Simulation summary

1. Ga2In2PAs3 [Pm], neutral F interstitial (F_i), cell size N_atoms = 32: HSE06 hybrid DFT theoretical largest energy gap near the Fermi level 0.844 eV, theoretical energy of the lowest unoccupied state relative to the highest occupied state 0.000 eV
2. Th3P4-type Zr3N4, substitutional Pb on the Zr site (PbZr), site fraction 1/12: GW (G0W0@PBEsol) theoretical largest energy gap near the Fermi level 0.571 eV, theoretical energy of the lowest unoccupied state relative to the highest occupied state 0.571 eV [observed: undoped Zr3N4 (cubic (c-Zr3N4), I-43d): band gap 1.6 eV]
3. VPtGa [I4mm], neutral Pt vacancy, 27-atom cell, from the pure elements: DFT-LDA (remark: doubtful: it includes the strain energy of another functional's geometry) ΔE_f 2.47 eV
4. AlNiP [F-43m], (110) surface plane, thickness t = 11.5 Å: DFT-LDA electronic DOS in a window of about ±0.2 eV centered on the Fermi energy 0.203 states/eV per atom
5. GaNbF6 [P312], substitutional Mo on the Nb site (MoNb), site fraction 1/6: DFT (PBEsol) lattice parameter a 5.607 Å, unit-cell edge length c 5.439 Å, mean dopant-site bond length (CN = 6) 1.890 Å, change in average atomic volume -0.590 %
6. SnGaMg2Sr2 [P21/m]: HISS electronic DOS in a window of about ±0.4 eV centered on the Fermi energy 0.354 states/eV per atom
7. Ga2Te5 [I4/m], substitutional Mo on the Ga site (MoGa), site fraction 1/8: vdW-DF2 net spin magnetisation per cell 0.992 μB, maximum atom-resolved spin moment 0.700 μB
8. Ba4As [Pm-3m], Ge substituting for As, 25% Ge: rev-vdW-DF2 (remark: doubtful) electronic DOS in a window of about ±0.4 eV centered on the Fermi energy 1.162 states/eV per atom
9. Fe5Ni3 [Cmmm]: DFT (PBEsol) net magnetization 1.74 μB per atom [observed: Fe0.625Ni0.375 (alloy): saturation moment per atom 1.914 μB (2 K, mean moment, mainly fcc)]
10. AgAlTe2 [I-42d], Cr substituting for Al, 1 in 10: r2SCAN meta-GGA lattice parameter a 6.349 Å, unit-cell edge length c 12.20 Å, mean dopant-site bond length (CN = 4) 2.658 Å, change in average atomic volume 0.019 %
11. A15 Mo3Si, substitutional Fe on the Si site (FeSi), site fraction 1/8: r2SCAN+rVV10 ΔE_sub 1.68 eV
12. Bi4Ti [P4/mcc], (101) surface plane, thickness t = 8.9 Å: DFT (PBEsol) avg. NN distance r_NN 2.850 Å, slab thickness between the outermost nuclei 7.137 Å, separation of the closest pair of atoms 2.753 Å
13. Hg3BeS4 [I-42m], substitutional Ag on the Hg site (AgHg) (site 1 of 2), site fraction 1/24: EV93 (remark: doubtful: the moment doesn't fit the electron count, so bands are partly filled on this k-mesh) net spin magnetisation per cell 0.894 μB, maximum atom-resolved spin moment 0.148 μB
14. InIr8 [I4/mmm], (110) surface plane, thickness t = 11.6 Å: DFT (PBEsol) surface energy 3.32 J/m2
15. Nb2ZrMgO8 [C2], neutral Mg antisite on the Nb site (MgNb) (site 1 of 2), 24-atom supercell, elemental reference states: HSE06 hybrid DFT (remark: doubtful: it includes the strain energy of another functional's geometry) ΔE_f 8.74 eV
16. Ga2SSe2 [Cc], neutral S vacancy, 30-atom cell, from the pure elements: r2SCAN+rVV10 (remark: doubtful: it includes the strain energy of another functional's geometry) ΔE_f 2.01 eV